At the r2SCAN meta-GGA level, orthorhombic NbMnAs (space group Pnma, No. 62) shows a log moment slope with log volume of 1.45 and a hydrostatic bulk modulus of 154 GPa.
At the r²SCAN+U level, monoclinic Ca3YV4O12 (space group Pm, No. 6) shows a log moment slope with log volume of 0.53 and a hydrostatic bulk modulus of 194 GPa.
According to r2SCAN meta-GGA, orthorhombic Ti2MnRh3 (space group Cmmm, No. 65) has a log moment slope with log volume of 0.53 and a hydrostatic bulk modulus of 196 GPa.
At the r2SCAN meta-GGA level, hexagonal CaSc5Al3 (space group P63/mcm, No. 193) shows a log moment slope with log volume of 0.52 and a hydrostatic bulk modulus of 63.5 GPa.